DFT results

[r2SCAN] Sc-doped rocksalt GaN with 58.3% of the cation sites substituted, cell and ions relaxed to zero stress, single Sc28Ga20N48 SQS cell (remark: the same calculation in HSE06 missed its lab check): calculated band gap (counting any defect levels) = 1.48 eV
[HSE06 on r2SCAN+rVV10 geometries] wurtzite-type AlN with boron substituted on 12.5% of the cation sites, cell relaxed to zero stress, single Al42B6N48 SQS, all units switched together via the layered hexagonal phase: calculated band gap (at the transition state) = 4.44 eV
[PBEsol] antipolar orthorhombic (Pbca) ZrO2 with Mg on 3.12% of the cation sites and compensating vacancies on 1.56% of the O sites, clamped to the polar phase's (111) plane at 0% biaxial strain, in its own lowest orientation, one quasi-random Zr31MgO63 cell (remark: not checked against measurements): calculated band gap (counting any defect levels) = 3.63 eV
[HSE06 on r2SCAN+rVV10 geometries] charge-compensated Zn-doped tetragonal Hf0.5Zr0.5O2 (P42/nmc) with Zn on 3.12% of cation sites and vacancies on 1.56% of O sites, coherent with the (001) plane of the polar phase at +2% biaxial strain, in its own most stable orientation, one SQS supercell (Zr16Hf15ZnO63) (remark: not checked against measurements; the tetragonal cell is distorted, and is tetragonal only on average): calculated band gap (counting any defect levels) = 5.54 eV
[HSE06 on r2SCAN+rVV10 geometries] cation-codoped polar orthorhombic Hf0.5Zr0.5O2 containing Lu (12.5% of cation sites) and Ta (12.5% of cation sites), cell and ions relaxed to zero stress, single Hf12Zr12Lu4Ta4O64 SQS cell (remark: not checked against measurements): calculated band gap (counting any defect levels) = 5.20 eV
[r2SCAN] polar orthorhombic (Pca21) ZrO2 with Al on 12.5% of the cation sites and F on 6.25% of the anion sites, stress-free, one quasi-random Zr28Al4O60F4 cell (remark: not checked against measurements; the polar phase is strongly distorted; a more distorted form of the stress-free polar phase is lower): calculated band gap (counting any defect levels) = 4.58 eV
[HSE06 on r2SCAN+rVV10 geometries] polar Pca2₁ Hf0.5Zr0.5O2 containing Gd on 18.8% of cation sites together with compensating O-site vacancies on 4.69% of O sites, cell and ions relaxed to zero stress, single Hf13Zr13Gd6O61 SQS cell (remark: not checked against measurements; the polar phase is strongly distorted; a more distorted form of the stress-free polar phase is lower; 4f levels left out): calculated band gap (counting any defect levels) = 5.30 eV
[HSE06 on r2SCAN+rVV10 geometries] oxygen-deficient ferroelectric o-phase Hf0.75Zr0.25O2 (Pca2_1), uncompensated, O-site vacancy fraction 1.56%, fully relaxed, one Hf24Zr8O63 SQS, uniform switching through the tetragonal P4_2/nmc structure: calculated band gap (at the transition state) = 2.35 eV
[HSE06 on r2SCAN+rVV10 geometries] Hf0.5Zr0.5O2 with the monoclinic P21/c structure, Sc acceptors on 12.5% of the cation sublattice, O-site vacancies (3.12%) providing charge compensation, coherent with the (001) plane of the polar phase at +2% biaxial strain, in its own most stable orientation, one SQS supercell (Hf14Zr14Sc4O62) (remark: not checked against measurements): calculated band gap (counting any defect levels) = 4.97 eV
[LDA] monoclinic P21/c ZrO2 doped with 6.25% Ti on the cation sites, coherent with the (111) plane of the polar phase at +2% biaxial strain, in its own most stable orientation, one SQS supercell (Zr30Ti2O64) (remark: not checked against measurements): calculated band gap (counting any defect levels) = 3.25 eV
[HSE06 on r2SCAN+rVV10 geometries] B4-type ZnO with 50% of its cation sites occupied by Mg, columnar dopant ordering along the c axis, Zn24Mg24O48 supercell, zero stress (remark: this method missed its lab check): calculated band gap (counting any defect levels) = 3.75 eV
[rev-vdW-DF2 with spin-orbit coupling] a parallel bilayer of MoS2 in AbA BcB stacking, at +2% biaxial strain, sites lettered from the bottom, anions in capitals (remark: not checked against measurements): calculated band gap = 0.82 eV
[LDA] Ge-doped monoclinic ZrO2 (P21/c) with 12.5% of the cations substituted and the dopants clustered on neighboring sites, Zr28Ge4O64 supercell, zero stress (remark: not checked against measurements; the monoclinic phase is strongly distorted): calculated band gap (counting any defect levels) = 3.42 eV
[HSE06 on r2SCAN+rVV10 geometries] 180° ferroelectric domain wall parallel to (010) in the polar orthorhombic (Pca2_1) phase of HfO2, tetragonal arrangement kept, polar layers translated by half a lattice period, biaxial strain +2% across the polar direction (remark: not checked against measurements): calculated band gap (of a single domain, on the supercell's k-mesh) = 6.11 eV, calculated band gap (with the walls, on the supercell's k-mesh) = 6.02 eV, ΔE_VBM relative to a single domain = 0.09 eV, conduction band edge relative to a single domain's = 0.01 eV
[r2SCAN+rVV10] tetragonal (P42/nmc) Hf0.75Zr0.25O2 with uncompensated vacancies on 4.69% of the O sites, stress-free, one quasi-random Hf24Zr8O61 cell (remark: not checked against measurements): calculated band gap (counting any defect levels) = 1.08 eV
[LDA] parallel bilayer GaS with AbbA BccB stacking, registry given bottom first, anions in caps (remark: not checked against measurements): calculated band gap = 1.96 eV